First-principles data

We ran r²SCAN on Co2Ir3W(110) surface (#12) (t_film = 10.1 Å) and found that its net magnetization is 0.69 μB/atom. When AlNi6Fe (#123) is calculated with LDA, the net magnetization is 0.65 μB/atom. When a (11-20) film of gadolinium sesquioxide (thickness ≈ 7 Å) is calculated with HSE06, the net magnetization is 2.80 μB/atom. We ran r²SCAN on Pb2RuKO6(010) surface (#14) (t_film = 12.5 Å) and found that its net magnetization is 0.17 μB/atom. We ran r²SCAN on Ni5PdFe4(110) surface (#47) (t_film = 8.2 Å) and found that its net magnetization is 1.57 μB/atom. When CuCo (#166) is calculated with HSE06, the net magnetization is 0.92 μB/atom. We ran HSE06 on CoIr(010) surface (#62) (t_film = 8.4 Å) and found that its net magnetization is 1.43 μB/atom. We ran r²SCAN on CuGdOSe(100) surface (#129) (t_film = 7.8 Å) and found that its net magnetization is 1.75 μB/atom. We ran HISS on GaMn4Ge (#63) and found that its net magnetization is 2.70 μB/atom. When Fe5O8(110) surface (#12) (t_film = 14.3 Å) is calculated with HSE06 (remark: doubtful: the run may have ended in a false, metastable or unconverged electronic or spin state), the net magnetization is 1.44 μB/atom. We ran r²SCAN on Fe5Cr4(100) surface (#139) (t_film = 8.3 Å) (remark: doubtful: the cells may be in different spin or electronic states, so their differences needn't come from the stated change) and found that its net magnetization is 1.63 μB/atom. When InCe2Ge2 (#127) is calculated with PBEsol, the net magnetization is 0.26 μB/atom.